Calculated properties

DFT (PBE) gives Nb_{Al} (q = 0) (next to 8 Al, 1 Nb and 3 Ta) in TaNbAl6 [No. 12] (24-atom supercell, referenced to the pure elements) a formation energy of 1.6 eV.